Computed values

PBEsol0 predicts that KCrSbAsS<sub>7</sub> in P1 (remark: doubtful: it includes the strain energy of another functional's geometry) has an energy of mixing from KCrAs2S7 and KCrSb2S7 in the C2 structure of 2.994 meV/atom.